r²SCAN+rVV10 gives I₃K₇O₂ in Cmmm a dE_g/dP of 104 meV/GPa, a calculated slope of Eg versus the natural logarithm of volume of -1.61 eV, a calculated aV (lowest direct gap) of -1.68 eV and a B of 15.4 GPa.